Simulation summary

With DFT (r2SCAN), we obtain for BaNi2Si2 (I4/mmm) a net magnetization of 0.00 μB per atom.
With DFT (r2SCAN), we obtain for YAgSn₂ (P4/mmm, #123) a mean atomic volume of 23.5 Å³/atom.